L12 TiAl3 (space group Pm-3m), (111) surface, 11.4 Å film by PET-OMAD-S (machine-learned potential) => surface energy σ 1.17 J m-2
tetragonal SrBe2PAs(100) (space group I4mm, no. 107), 7.4 Å film by PBEsol (remark: doubtful: the cells may differ in a second way, such as a distortion that only some of them made, so their differences needn't come from the stated change) => surface energy σ 0.77 J m-2
monoclinic Y3Au2Ge4(110) (space group C2/m, no. 12), 8.0 Å film by LDA (remark: doubtful: it includes the strain energy of another functional's geometry) => surface energy σ 1.12 J m-2
NbRu5Si4 (space group P4/mmm), (110) surface, 4.1 Å film by PET-OMAD-S (machine-learned potential) => surface energy σ 2.12 J m-2
orthorhombic YMn2PN(100) (space group Cmcm, no. 63), 5.4 Å film by r2SCAN => surface energy σ 1.81 J m-2
rhombohedral ordered Mg0.4Cd0.6Se0.6Te0.4(11-20) (space group R3m, no. 160), 8.8 Å film by PET-MAD-S 1.6 (machine-learned potential) => surface energy σ 0.35 J m-2
cubic V3Ir(110) (space group Fm-3m, no. 225), 10.5 Å film by r2SCAN => surface energy σ 3.00 J m-2
tetragonal ScHfZn2(110) (space group P4/mmm, no. 123), 9.2 Å film by PBEsol => surface energy σ 1.64 J m-2
orthorhombic Na2UO4(100) (space group Pbam, no. 55), 11.4 Å film by HSE06 => surface energy σ 0.52 J m-2
tetragonal BaAu2InSn(110) (space group P4/nmm, no. 129), 7.3 Å film by PET-MAD-S 1.6 (machine-learned potential) => surface energy σ 0.67 J m-2
rhombohedral La2O3(0001) (space group R-3c, no. 167), 5.1 Å film by MACE-MPA-0 (machine-learned potential) => surface energy σ 0.90 J m-2
cubic Co4CuSe8(001) (space group F-43m, no. 216), 14.6 Å film by r2SCAN+rVV10 (remark: doubtful: it includes the strain energy of another functional's geometry) => surface energy σ 0.61 J m-2
tetragonal K2PtH4(100) (space group P42/mnm, no. 136), 13.9 Å film by HSE06 => surface energy σ 0.22 J m-2
monoclinic Ca2Pd2Ga(100) (space group C2/c, no. 15), 9.5 Å film by PET-MAD-S 1.6 (machine-learned potential) => surface energy σ 0.93 J m-2
orthorhombic Fe3PtPd2(110) (space group Pmmm, no. 47), 6.5 Å film by BEEF-vdW (remark: doubtful: it includes the strain energy of another functional's geometry) => surface energy σ 1.67 J m-2
tetragonal Tl2ZnSnSe4(100) (space group I-42m, no. 121), 8.0 Å film by r2SCAN => surface energy σ 0.20 J m-2
monoclinic Pb3Zn2S2Te3(010) (space group Cm, no. 8), 6.1 Å film by PBEsol => surface energy σ 0.38 J m-2
tetragonal Zn3Al(110) (space group P4/mmm, no. 123), 7.8 Å film by r2SCAN => surface energy σ 1.05 J m-2
cubic Y2IrNi(110) (space group Fm-3m, no. 225), 4.8 Å film by PBEsol => surface energy σ 1.19 J m-2
orthorhombic Sc2Si3(100) (space group Fdd2, no. 43), 9.0 Å film by HSE06 (remark: doubtful: it includes the strain energy of another functional's geometry) => surface energy σ 1.20 J m-2
monoclinic CoMnS3(010) (space group P21/m, no. 11), 8.2 Å film by r2SCAN (remark: doubtful) => surface energy σ 0.87 J m-2
cubic YbB12(001) (space group Fm-3m, no. 225), 3.7 Å film by r2SCAN => surface energy σ 3.76 J m-2
TaIr2Ga (space group I4/mmm), (100) surface, 4.0 Å film by PET-MAD-S 1.6 (machine-learned potential) => surface energy σ 2.53 J m-2
rhombohedral InGa2BAs4(11-20) (space group R3m, no. 160), 5.9 Å film by HSE06 (remark: doubtful: it includes the strain energy of another functional's geometry) => surface energy σ 0.42 J m-2
monoclinic In5N2As2Sb(010) (space group Cm, no. 8), 6.0 Å film by HSE06 (remark: doubtful: it includes the strain energy of another functional's geometry) => surface energy σ 0.51 J m-2
rhombohedral Co2Ag2Cu(11-20) (space group R3m, no. 160), 8.0 Å film by EAM (force field) => surface energy σ 1.34 J m-2
trigonal SrSn2Ge2(11-20) (space group P-3m1, no. 164), 9.6 Å film by MS0 (remark: doubtful: it includes the strain energy of another functional's geometry) => surface energy σ 0.56 J m-2
Fe5Ga (space group Cmmm), (100) surface, 5.9 Å film by r2SCAN => surface energy σ 2.25 J m-2
monoclinic Na2CN2(100) (space group C2/m, no. 12), 14.2 Å film by HSE06 => surface energy σ 0.57 J m-2
orthorhombic Ni5As2(010) (space group Ibam, no. 72), 11.2 Å film by BEEF-vdW (remark: doubtful: it includes the strain energy of another functional's geometry) => surface energy σ 1.46 J m-2
MgYNiCu (space group F-43m), (110) surface, 4.6 Å film by PBEsol => surface energy σ 1.08 J m-2
orthorhombic Ir2Si(100) (space group Pnma, no. 62), 5.3 Å film by HSE06 (remark: doubtful: it includes the strain energy of another functional's geometry) => surface energy σ 2.63 J m-2